Simulation summary

We ran HSE03 on In substituting for Zn in ScZnAlO4 in R3m (under -3% of biaxial strain in the (0001) plane (on the ordered crystal's own axes), 1 in 4) (remark: doubtful) and found that its net spin magnetic moment per cell is 0.500 μ_B and its largest local magnetic moment (spin contribution) is 0.049 μ_B.

We ran r2SCAN on Cd substituting for Al in AlN in F-43m (1 in 27) and found that its net spin magnetic moment per cell is 0.999 μ_B and its largest local magnetic moment (spin contribution) is 0.130 μ_B.

We ran PBEsol on a neutral single vacancy in hexagonal diamond (carbon) (72-atom cell) (remark: doubtful: the moment doesn't fit the electron count, so bands are partly filled on this k-mesh) and found that its net spin magnetic moment per cell is 1.556 μ_B and its largest local magnetic moment (spin contribution) is 0.283 μ_B.

We ran vdW-DF-cx on a neutral Cd vacancy (site 4 of 4) in Cd4Hg2SSe5 in P3m1 (36-atom cell) (remark: doubtful) and found that its net spin magnetic moment per cell is 0.405 μ_B and its largest local magnetic moment (spin contribution) is 0.101 μ_B.

When Zn replacing In (site 1 of 2) in indium gallium nitride (In2GaN3) in P3m1 (1 in 8) is calculated with r2SCAN (remark: doubtful), the net spin magnetic moment per cell is 0.206 μ_B and the largest local magnetic moment (spin contribution) is 0.034 μ_B.

We ran LDA on Ga replacing Zn in scandium zinc indium oxide (ScZnInO4) in R3m (1 in 4) (remark: doubtful) and found that its net spin magnetic moment per cell is 0.109 μ_B and its largest local magnetic moment (spin contribution) is 0.025 μ_B.

When a neutral S vacancy (next to 3 Al and 1 Cd) in cadmium aluminum chromium sulfide (Cd2Al3CrS8) in R-3m (28-atom cell) is calculated with PBE, the net spin magnetic moment per cell is 6 μ_B and the largest local magnetic moment (spin contribution) is 2.689 μ_B.

When a neutral Ru-on-Ge antisite in Ru4GeSi3 in R3 (32-atom cell) is calculated with RPBE, the net spin magnetic moment per cell is 0.000 μ_B and the largest local magnetic moment (spin contribution) is 0.000 μ_B.

We ran r2SCAN on Nb replacing Zr (site 2 of 2) in Zr3SiO8 in Cmmm (1 in 6) and found that its net spin magnetic moment per cell is 1 μ_B and its largest local magnetic moment (spin contribution) is 0.730 μ_B.

When Zn substituting for Ga (4-fold site) in InGa2AlO6 in Cm (1 in 8) is calculated with r2SCAN, the net spin magnetic moment per cell is 1 μ_B and the largest local magnetic moment (spin contribution) is 0.256 μ_B.

We ran PBEsol on P replacing O (site 1 of 5) in In2GeSiO7 in Cm (1 in 21) and found that its net spin magnetic moment per cell is 1 μ_B and its largest local magnetic moment (spin contribution) is 0.293 μ_B.

When Sb replacing Se (site 3 of 3) in Hf2ZrS3Se3 in P3m1 (1 in 12) is calculated with LDA (remark: doubtful: the moment doesn't fit the electron count, so bands are partly filled on this k-mesh), the net spin magnetic moment per cell is 0.555 μ_B and the largest local magnetic moment (spin contribution) is 0.103 μ_B.

We ran RPBE on Li replacing Cd in cadmium aluminum oxide in I41/amd (1 in 4) (remark: doubtful) and found that its net spin magnetic moment per cell is 0.001 μ_B and its largest local magnetic moment (spin contribution) is 0.000 μ_B.

When B replacing S in Pb2TeS in R-3m (1 in 7) is calculated with PBEsol, the net spin magnetic moment per cell is 1.074 μ_B and the largest local magnetic moment (spin contribution) is 0.183 μ_B.

When a neutral O vacancy in LiCrO2 in C2/m (32-atom cell) is calculated with r2SCAN, the net spin magnetic moment per cell is 0.000 μ_B and the largest local magnetic moment (spin contribution) is 3.057 μ_B.

We ran PBE on Al substituting for Ni in CoNiC2O6 in R-3 (1 in 4) (remark: doubtful) and found that its net spin magnetic moment per cell is 5 μ_B.

We ran PBE on a neutral Si vacancy in low cristobalite (silicon(IV) oxide) (24-atom cell) and found that its net spin magnetic moment per cell is 4 μ_B and its largest local magnetic moment (spin contribution) is 0.565 μ_B.

When As replacing S (site 2 of 4) in indium gallium sulfide (InGa3S4) in P3m1 (1 in 16) is calculated with vdW-DF-cx (remark: doubtful), the net spin magnetic moment per cell is 0.357 μ_B and the largest local magnetic moment (spin contribution) is 0.104 μ_B.

When a neutral Al vacancy (site 2 of 3) in aluminum(III) oxide in R-3 (40-atom cell) is calculated with r2SCAN, the net spin magnetic moment per cell is 3 μ_B and the largest local magnetic moment (spin contribution) is 0.296 μ_B.

When a neutral N vacancy (next to 1 Ge and 2 Si) in Ge3Si3N8 in R3 (28-atom cell) is calculated with LDA, the net spin magnetic moment per cell is 1 μ_B and the largest local magnetic moment (spin contribution) is 0.181 μ_B.

When P substituting for Se (site 3 of 3) in In2Ga2Se3Te in P3m1 (8.33% P) is calculated with PBE+D3(BJ) (remark: doubtful), the net spin magnetic moment per cell is 0.170 μ_B and the largest local magnetic moment (spin contribution) is 0.026 μ_B.

When N replacing O (site 6 of 6) in potassium tantalum niobium oxide (K3TaNb2O9) in Cm (5.56% N) is calculated with SCAN, the net spin magnetic moment per cell is 1 μ_B and the largest local magnetic moment (spin contribution) is 0.547 μ_B.

We ran PBE on a neutral Sc vacancy (site 1 of 2) in Sc2AsPO8 in I-4m2 (36-atom cell) and found that its net spin magnetic moment per cell is 2.999 μ_B and its largest local magnetic moment (spin contribution) is 0.350 μ_B.

We ran PBE on a neutral Li vacancy in LiNbO3-type lithium metatantalate (40-atom cell) and found that its net spin magnetic moment per cell is 1 μ_B and its largest local magnetic moment (spin contribution) is 0.127 μ_B.

We ran PBEsol on a neutral Hf vacancy in hafnium tin oxide (HfSnO4) in P-421m (48-atom cell) and found that its net spin magnetic moment per cell is 3.926 μ_B and its largest local magnetic moment (spin contribution) is 0.481 μ_B.

We ran vdW-DF-cx on Mn substituting for Li in LiOH in P4/nmm (1 in 16) and found that its net spin magnetic moment per cell is 4 μ_B and its largest local magnetic moment (spin contribution) is 3.901 μ_B.

We ran LDA on a neutral Te vacancy (next to 3 Sc) in Sc2Ge2Te5 in P-3m1 (36-atom cell) (remark: doubtful: the moment doesn't fit the electron count, so bands are partly filled on this k-mesh) and found that its net spin magnetic moment per cell is 0.667 μ_B and its largest local magnetic moment (spin contribution) is 0.096 μ_B.

When Ag replacing Ge in germanium(IV) oxide in I41/amd (1 in 10) is calculated with revPBE+D3(BJ), the net spin magnetic moment per cell is 1 μ_B and the largest local magnetic moment (spin contribution) is 0.315 μ_B.

When a neutral Sc vacancy in scandium gallium nitride (ScGaN2) in P3m1 (36-atom cell) is calculated with PBEsol (remark: doubtful: the moment doesn't fit the electron count, so bands are partly filled on this k-mesh), the net spin magnetic moment per cell is 2.052 μ_B and the largest local magnetic moment (spin contribution) is 0.359 μ_B.

When a neutral Al vacancy (site 3 of 3) in Na7Al3O8 in P-1 (36-atom cell) is calculated with PBEsol, the net spin magnetic moment per cell is 3 μ_B and the largest local magnetic moment (spin contribution) is 0.801 μ_B.

When a neutral Zn vacancy in PbZnO2 in P4/nmm (32-atom cell) is calculated with TPSS (remark: doubtful: the moment doesn't fit the electron count, so bands are partly filled on this k-mesh), the net spin magnetic moment per cell is 1.369 μ_B and the largest local magnetic moment (spin contribution) is 0.138 μ_B.

When Sn replacing Fe in manganous ferrite in I41/amd (1 in 8) is calculated with PBE+U, the net spin magnetic moment per cell is 14 μ_B and the largest local magnetic moment (spin contribution) is 4.344 μ_B.